Formula	System	Theory	Remark	Result
amorphous InGaZnO4 of low density (4.75 g/cm³)	Ga atom (neighbours O at 1.79, 1.83, 1.89 and 1.94 Å; nearest metal Zn at 2.89 Å; 6.19 Å from the defect) at an O vacancy holding one H (charge 0; as H on metal; the missing O was bonded to 1 Ga and 2 Zn; nearest metals Ga at 1.7 Å, Zn at 2.8 Å, Zn at 2.8 Å, In at 3.0 Å and In at 3.6 Å)	HSE06 on r²SCAN geometries	a learned potential made the glass; this form is never the stable one in HSE06	s-orbital spin population in the atom's PAW sphere 0.004 electrons; on-site p spin magnetisation within the PAW radius 0.004 electrons; d contribution to the atomic spin moment inside the PAW sphere 0.001 electrons
SiO₂/4H-SiC(112̄0) stack	C atom (bonded to 3 Si at 1.77 to 1.78 Å; 2.0 Å from the defect's centre; 5.3 Å into the 4H-SiC from the interface) at a Si vacancy (charge -3; spin moment 1 μB; 5.3 Å into the 4H-SiC from the interface) in a stack	HSE06 ΔSCF	atoms' shifts narrowly missed their lab check; one small model of the interface; the mean of any spin-split line	C 1s binding energy shift with respect to the average in the interior of defect-free 4H-SiC -3.10 eV